DFT results

PBEsol gives AgAuNi$_2$ [Fm$\bar{3}$m, No. 225] (at the lattice parameters of Ni$_2$AuSn) a lowest optical phonon frequency at Γ (imaginary shown as negative) of 120.7 1/cm.
r2SCAN gives MgCuZn2 [I4/mmm] a lowest optical phonon frequency at Γ (imaginary shown as negative) of 117.5 1/cm.